{"compound": "protactinium cobalt boride (PaCo3B2)", "space_group": "P6/mmm, No. 191", "method": "DFT (PBEsol)", "shear modulus [GPa]": 135, "elastic modulus [GPa]": 346}
{"compound": "CaBrCl", "space_group": "Pnma, No. 62", "method": "r2SCAN+rVV10", "magnetization M [Bohr magnetons per atom]": 0.00}
{"compound": "rock-salt TlCl", "measured": "TlCl (Pm-3m): electronic permittivity 5.1 (table mostly at 300 K)", "method": "r2SCAN meta-GGA", "r2SCAN high-frequency relative permittivity": 4.20}
{"compound": "intermetallic HoTl2In4", "space_group": "Cmmm, No. 65", "method": "r2SCAN meta-GGA", "atomic volume [Å³ per atom]": 26.5}
{"compound": "LiBiF4", "space_group": "P21/c", "method": "r2SCAN meta-GGA", "D_calc [g/cm^3]": 5.78, "E_coh [eV atom⁻¹]": 3.90}
{"compound": "La5LuIn2", "space_group": "I4/mmm", "method": "r2SCAN meta-GGA", "magnetization M [Bohr magnetons per atom]": 0.00}
{"compound": "ordered Na0.5Li0.5Pd", "space_group": "P-6m2, No. 187", "method": "phonons alone in r2SCAN, at 300 K", "electron λ_mfp (300 K, r2SCAN) [nm]": 41.7}
{"compound": "Zn4B6O13", "space_group": "I-43m, No. 217", "method": "r2SCAN meta-GGA", "magnetization M [Bohr magnetons per atom]": 0.00}
{"compound": "potassium indium chloride (KInCl4)", "space_group": "Pnna, No. 52", "method": "r2SCAN meta-GGA", "E_f [eV atom⁻¹]": -1.69}
{"compound": "calcium tin telluride (Ca3SnTe4)", "space_group": "I4/mmm, No. 139", "method": "r2SCAN+rVV10", "magnetization M [Bohr magnetons per atom]": 0.00}
{"compound": "sodium vanadium tungsten oxide (NaVWO6)", "space_group": "R3, No. 146", "method": "DFT (PBE)", "E_f [eV atom⁻¹]": -2.17}
{"compound": "K4H2Cl", "space_group": "R-3m", "method": "r2SCAN+rVV10", "D_calc [g/cm^3]": 1.49, "energy above the convex hull of competing phases [meV atom⁻¹]": 43, "E_coh [eV atom⁻¹]": 2.17, "Fermi-level density of states [per eV per atom]": 0.12}
{"compound": "zirconium niobium tin carbide (ZrNb3Sn2C2)", "space_group": "P3m1, No. 156", "system": "wavelength: 450, thickness: 10", "method": "DFT (PBEsol)", "chroma C*": 3, "solar absorptance of a flat surface [%]": 42, "visible light transmittance of a film 10 nm thick [%]": 28, "width of the energy window where the principal components of Re ε differ in sign [eV]": 0.00, "reflectivity difference ΔR between polarisations at λ = 450 nm [points]": 1}
{"compound": "intermetallic AuPbBi", "space_group": "P4/nmm, No. 129", "method": "r2SCAN meta-GGA", "atomic volume [Å³ per atom]": 28.6}
{"compound": "copper bismuth telluride (Cu2Bi2Te)", "space_group": "P-3m1, No. 164", "method": "r2SCAN meta-GGA", "E_f [eV atom⁻¹]": 0.00}
{"compound": "LiNbMoO6", "space_group": "R3", "method": "r2SCAN meta-GGA", "atomic volume [Å³ per atom]": 11.7}